DFT results

adsorbed aluminum cluster of 6 atoms on single-layer MoSe2, lowest flat-lying form
functional: r2SCAN+rVV10
r_min(Al-Al) within the cluster: 2.58 Å
distance to the nearest surface Se atom: 2.53 Å
sum of the Bader charges of the cluster atoms: 1.60 e
cluster net spin magnetic moment from Hirshfeld analysis: 1.1 μB
energy to detach the cluster from the support with its shape held frozen (positive if bound): 2.27 eV

2-atom Al nanocluster on β-Si3N4(10-10) whose surface holds 4.5 NH2 and 4.5 NH per nm², lowest flat-lying form
functional: r2SCAN+rVV10
r_min(Al-Al) within the cluster: 2.55 Å
distance to the nearest surface N atom: 2.05 Å
sum of the Bader charges of the cluster atoms: 0.25 e
cluster net spin magnetic moment from Hirshfeld analysis: 1.6 μB
energy to detach the cluster from the support with its shape held frozen (positive if bound): 1.99 eV

Al_2/(2×1)-O/W(110) (θ_O = 0.5 ML, O at 3-fold hollow sites), lowest form found, including any reaction with the surface
functional: r2SCAN+rVV10
remark: it reacts with the surface, and a lower structure may well be missing
r_min(Al-Al) within the cluster: 2.71 Å
distance to the nearest surface O atom: 1.72 Å
sum of the Bader charges of the cluster atoms: 3.34 e
cluster net spin magnetic moment from Hirshfeld analysis: 0.0 μB
energy to detach the cluster from the support with its shape held frozen (positive if bound): 6.30 eV

Al_5 cluster on the hydroxylated (-111) surface of monoclinic HfO2 with 2.3 nm⁻² terminal OH and 2.3 nm⁻² bridging OH, lowest flat-lying form
functional: r2SCAN+rVV10
r_min(Al-Al) within the cluster: 2.50 Å
distance to the nearest surface O atom: 1.91 Å
cluster net spin magnetic moment from Hirshfeld analysis: 0.4 μB
energy to detach the cluster from the support with its shape held frozen (positive if bound): 4.86 eV

cluster of 4 Al atoms on a single layer of 1T-SnS2, lowest heaped or upright form
functional: r2SCAN+rVV10
r_min(Al-Al) within the cluster: 2.59 Å
distance to the nearest surface S atom: 2.27 Å
sum of the Bader charges of the cluster atoms: 4.84 e
cluster net spin magnetic moment from Hirshfeld analysis: 0.0 μB
energy to detach the cluster from the support with its shape held frozen (positive if bound): 5.46 eV